Computed values

WMo3 (C2/m) (R-3m order) was studied in GGA-PBE, where its volume per atom equals 15.8 A^3/atom.